Calculated properties

When the surface reaction RuO₃_ads → RuO₂_ads + O_ads on Ru(0001) with 9.8 × 10¹⁴ cm⁻² of preadsorbed O (surface cell area 1.02 nm²) is calculated with harmonic transition-state theory on rev-vdW-DF2 (remark: this method missed its lab check on clean surfaces' barriers; any barrier to entering the layer is left out), the log10 of the reactive uptake coefficient at 300 °C, excluding site blocking by the layer is 0.0.
We ran harmonic transition-state theory on r2SCAN+rVV10//rev-vdW-DF2 on splitting of SiH₃OC(CH₃)(CHC(CH₃)(O))* on Rh(211) into co-product adsorbates acetylacetonate (acac*) and SiH₃* (acac: acetylacetonate) (remark: the same calculation in rev-vdW-DF2 missed its lab check on barriers; the path may rise further; it probably has a faster way to split; only an estimate, as no saddle converged; the slab's lower magnetic state isn't used; further bonds break past the saddle) and found that its common logarithm of the reaction probability per molecule striking the surface from the gas at 300 °C is 0.0.
When the reaction Cu(hfac)2* → Cu(CF3C(O)CC(CF3)O)(hfac)* + H* on Al-terminated θ-CuAl2(001) precovered with 2.7 CH3 per nm² (1.83 nm² cell, hfac: hexafluoroacetylacetonate) is calculated with harmonic transition-state theory on r2SCAN+rVV10//rev-vdW-DF2 (remark: the same calculation in rev-vdW-DF2 missed its lab check on clean surfaces' barriers; the barrier may be too high, as the path starts above the reactants' lowest state; the surface itself rearranges; may be too fast, as any rise to the separated fragments isn't counted), the log10 of the reactive uptake coefficient at 300 °C, excluding site blocking by the layer is 0.0.
When the reaction Mo(C6H6)2* → Mo(cyclo[CCHCHCHCHCH])(C6H6)* + H* on Mo(110) precovered with 4.6 H per nm² (surface cell area 1.75 nm²) is calculated with harmonic transition-state theory on r2SCAN+rVV10//rev-vdW-DF2 (remark: the same calculation in rev-vdW-DF2 missed its lab check on clean surfaces' barriers; any barrier to entering the layer is left out; may be too fast, as any rise to the separated fragments isn't counted), the log10 of the reactive uptake coefficient at 300 °C, excluding site blocking by the layer is 0.0.
We ran harmonic transition-state theory on rev-vdW-DF2 on SiH₄* → SiH₃* + H* on F-precovered, Si-terminated tetragonal MoSi₂(112) (14.5 F/nm²) (surface cell area 1.24 nm²) (remark: this method missed its lab check on clean surfaces' barriers; the layer has a lower arrangement that the search missed; the barrier may be too high, as the path starts above the reactants' lowest state; the saddle has no imaginary mode on a rigid slab; the surface itself rearranges; the layer rearranges into a higher form than its reference, and a lower one may exist; may include a further rebuilding of the surface) and found that its log10 of the reactive uptake coefficient at 300 °C, excluding site blocking by the layer is -11.7.
We ran harmonic transition-state theory on optB88-vdW//rev-vdW-DF2 on the dissociation of adsorbed HCOOH into adsorbed COOH and H on F-precovered Ir(111) (11.6 F atoms per nm²) (surface cell area 1.03 nm²) (remark: the same calculation in rev-vdW-DF2 missed its lab check on clean surfaces' barriers; any barrier to entering the layer is left out) and found that its log10 of the reactive uptake coefficient at 300 °C, excluding site blocking by the layer is 0.0.
When the reaction Al(CH3)3* → Al(CH3)2* + CH3* on Al/Ni-terminated NiAl(110) precovered with 8.5 CO per nm² (0.94 nm² cell) is calculated with harmonic transition-state theory on rev-vdW-DF2 (remark: this method missed its lab check on clean surfaces' barriers; the barrier may be far too high, as the top wasn't joined to the reactant; any barrier to entering the layer is left out; no saddle, as the path falls straight to the products), the log10 of the reactive uptake coefficient at 300 °C, excluding site blocking by the layer is -6.2.
When the reaction RuO2* → RuO* + O* on Al-terminated RuAl(100) precovered with 20.5 O per nm² (surface cell area 1.07 nm²) is calculated with harmonic transition-state theory on rev-vdW-DF2 (remark: this method missed its lab check on clean surfaces' barriers; the layer has a lower arrangement that the search missed; the surface itself rearranges; the layer rearranges into a higher form than its reference, and a lower one may exist; may include a further rebuilding of the surface; no saddle, and the path may rise further), the log10 of the reactive uptake coefficient at 300 °C, excluding site blocking by the layer is -8.4.